Simulation summary

ullmannite-type BiIrSe, [111] axis strained uniaxially by +1.6% by LDA => calculated VBM–CBM gap 0.53 eV
monoclinic ordered HfS₀.₅Te₁.₅ (No. 12), (100) biaxial strain, ε∥ = +3%, ε⊥ = 0 by r2SCAN+D3(BJ) => calculated VBM–CBM gap 0.25 eV
SiI3 (R-3) by evGW0@r2SCAN => calculated VBM–CBM gap 5.38 eV
hexagonal BaGe₃O₄ (No. 190) by HSE06 => calculated VBM–CBM gap 3.08 eV
tetragonal In₅GeS₄ (No. 87), with the lattice vectors of Sc₅GeS₄ by r2SCAN => calculated VBM–CBM gap 0.00 eV
orthorhombic K₂O (No. 62) by HSE06 => calculated VBM–CBM gap 3.67 eV
thortveitite-type V₂Zn₂O₇, shear strain of +3.6% between the [010] and [100] directions by optB88-vdW => calculated VBM–CBM gap 2.48 eV
H4Hg2N2BrCl (Pmm2), -2.4% biaxial strain in the (001) plane by HSE06 => calculated VBM–CBM gap 3.57 eV
tetragonal AlKSe₂ (No. 122) by PBEsol => calculated VBM–CBM gap 2.59 eV
rhombohedral TiCuNS (No. 166) by LDA => calculated VBM–CBM gap 0.00 eV
trigonal In₂Au₂Sb (No. 164), ε_biax = +2% in the (0001) plane by vdW-DF3-opt1 => calculated VBM–CBM gap 0.00 eV
C18H14O2S2 (P-1), at 4 GPa by OFR2 => calculated VBM–CBM gap 0.57 eV
cubic Zn₂AgLa (No. 225) by rSCAN => calculated VBM–CBM gap 0.00 eV
hexagonal Co₆NbV (No. 187) by PBEsol => calculated VBM–CBM gap 0.00 eV
orthorhombic Al₂ZnCo (No. 63) by r2SCAN => calculated VBM–CBM gap 0.00 eV
orthorhombic CH₂ClI (No. 33) by HSE06+D3(BJ) => calculated VBM–CBM gap 4.64 eV
rhombohedral Ni₄Ti (No. 166) by r2SCAN => calculated VBM–CBM gap 0.00 eV
triclinic Al₄Ag₅ (No. 2), [001] axis strained uniaxially by +0.75% by v2-sregTM => calculated VBM–CBM gap 0.00 eV
monoclinic SnPb₅Te₆ (No. 12) by r2SCAN => calculated VBM–CBM gap 0.79 eV
MnTiF6 (Fm-3m) by DD-r2SCANH => calculated VBM–CBM gap 5.79 eV
hexagonal ZnSnTe₂ (No. 186) by evGW0@r2SCAN => calculated VBM–CBM gap 0.63 eV
trigonal GaB₂NP₂ (No. 156), with the lattice vectors of GaB₂NAs₂ by HISS => calculated VBM–CBM gap 2.08 eV
cubic Ga₄ZnMnO₈ (No. 216), ε_biax = -1% in the (111) plane by HSE06 => calculated VBM–CBM gap 2.84 eV
P3Cl14Br (I4/m), -2% uniaxial strain along [110] by HSE06 => calculated VBM–CBM gap 2.81 eV